Simulation summary

Crystal; Space group; System; Method; Remark; Substitution energy [eV]
SrSi7P10; P1, #1; P-site Se (site 3 of 10), 1 in 20; PBEsol; -; 0.47
kesterite copper zinc tin selenide; I-4, #82; Sn-site P, 1 in 4; HSE06; doubtful: it includes the strain energy of another functional's geometry; 2.25
Al3Pt4Ca2Si; P-4m2, #115; Al-site Sn (5-fold site), 1 in 12; SevenNet-0 (machine-learned potential); -; 0.56
Ga6AlP2As5; Cm; Ge substituting for Ga (site 6 of 6), 1 in 12; HSE06; doubtful; 1.86
Zn4AuPd3; P4/mmm, #123; Au-site Cu, 1 in 4; PET-OMat-S (machine-learned potential); -; 0.35
FrMnBr3; P63/mmc; S substituting for Br, 1 in 18; PBEsol; not the ground state; 1.34
pyrite-type palladium dinitride; -; N-site F, 1 in 32; HSE06; doubtful: it includes the strain energy of another functional's geometry; -0.07
Sc4GeTe3; Cmmm, #65; Ge-site In, 1 in 4; LDA; doubtful: it includes the strain energy of another functional's geometry; 1.49
InCuSSe; I212121, #24; Cu-site Pb, 1 in 8; r²SCAN+SOC; doubtful: it includes the strain energy of another functional's geometry; 1.74
Cu2PSe4; I-42m, #121; Se-site I, 1 in 20; HSE06; doubtful: it includes the strain energy of another functional's geometry; -0.21
Rb4In2S5; P-1; Zn substituting for In (site 2 of 2), 1 in 8; HSE06; doubtful: it includes the strain energy of another functional's geometry; 1.46
ScSbSeTe2; -; Se-site Bi in a sheet, 1 in 4; HSE06; doubtful: it includes the strain energy of another functional's geometry; 2.91
rhombohedral tetraaluminium tricarbide; R-3m, #166; C-site Ge (5-fold site), 1 in 27; r²SCAN+D3(BJ)+SOC; doubtful: it includes the strain energy of another functional's geometry; 4.63
Hf2TlC; P63/mmc; In substituting for Tl, 1 in 8; rMS-RPBEl; doubtful: it includes the strain energy of another functional's geometry; -0.27
Ba2AgO3; Immm; Na substituting for Ag, 1 in 5; HSE06; -; -1.60
AlMg5Ca6; C2/m, #12; Mg-site Zn (site 1 of 3), 1 in 10; LDA; doubtful: it includes the strain energy of another functional's geometry; 0.04